VCoNi3Si7 (Amm2), Ga substituting for Si (site 3 of 5), 1 in 14 by r²SCAN -> substitution energy E_sub 0.1 eV
OsAl (110) (Pm-3m), 6.4 Å thin film by DFT-LDA -> work function φ 5.1 eV
NbNi3 (P63/mmc), (0001) surface, 4.3 Å film by HSE03 -> near-Fermi-level density of states (DOS, window half-width ≈ 0.2 eV) 0.409 states/eV per atom
SrCo2Ga5 (100) (Immm), 7.9 Å thin film by HSE12 -> near-Fermi-level density of states (DOS, window half-width ≈ 0.2 eV) 0.456 states/eV per atom
Mg2Rh5GaB2 (P4/mbm), Cl substituting for B, 1 in 8 by AM05 -> near-Fermi-level density of states (DOS, window half-width ≈ 0.4 eV) 0.314 states/eV per atom
MoTe2 (molybdenum ditelluride), isolated sheet by HSE12 -> IP 5.4 eV
La3Mn2N5 (100) (Immm), 5.4 Å thin film by HSE (remark: not the ground state; doubtful: it includes the strain energy of another functional's geometry) -> E_surf 1.6 J/m²
C14 Laves phase TiCr2 (10-10), 4.2 Å thin film by SevenNet-l3i5 (machine-learned potential) -> E_surf 1.9 J/m²
Sc4In2O (001) (I4/mmm), 22.6 Å thin film by vdW-DF (remark: doubtful: it includes the strain energy of another functional's geometry) -> E_surf 0.8 J/m²
MoRuGe4 (P21/m) by rev-vdW-DF2 -> near-Fermi-level density of states (DOS, window half-width ≈ 0.4 eV) 0.429 states/eV per atom
Rb2TiF5 (010) (Immm), 12.6 Å thin film by HSE (remark: doubtful) -> calculated bandgap energy 1.2 eV
IrPt2B2 (001) (C2/m), 10.8 Å thin film by r²SCAN -> E_surf 1.6 J/m²